DFT results

When sodium at the indium position (Na(In)) in cubic In2O3 (charge 0, on the In site with 6 O at 2.13 to 2.23 Å, atom: O with 1 O at 1.51 Å, 1 Na at 2.22 Å and 2 In at 2.29 to 2.32 Å, 2.2 Å from the defect) is calculated with r2SCAN, the ground-state Bader charge of O is -0.73 e and the shift in the QTAIM atomic charge of O from its value in the defect-free crystal is 0.56 e.

We ran HISS on the O-site F dopant in a-InGaZnO4 (270 K/ps quench) (at an O site originally bonded to Ga at 1.88 Å, In at 2.08 Å, Zn at 2.28 Å, In at 2.36 Å, Fermi level at the conduction band minimum, against ½F2 and ½O2) (remark: a learned potential made the glass; not checked against measurements; one site in one model; includes a lasting rearrangement of the glass) and found that its E_form, charge state -1 is 0.13 eV.

When the body-centred cubic Mo(110) / F / body-centred cubic Mo(110) stack with F at 12.5 × 10¹⁴ cm⁻² (listed from the bottom up, close-packed rows parallel) is calculated with r2SCAN (remark: an idealized interface; a lower structure may exist), the fluorine net Bader charge per unit area is -9.3 e/nm².

We ran transition-state theory on rev-vdW-DF2//r2SCAN+rVV10 on the reaction SiCl4(g) → SiCl3* + Cl* (dissociative adsorption) at two neighbouring top atoms (bare Si and bare Si) on otherwise hydrogen-covered silicon (111) surface (1.15 nm² cell) (remark: r2SCAN+rVV10 missed its lab check on barriers) and found that its log k (base 10, s⁻¹) referenced to the adsorbed state, T = 800 °C is 11.1 and its log k (base 10, s⁻¹) referenced to the adsorbed state, T = 1000 °C is 11.3.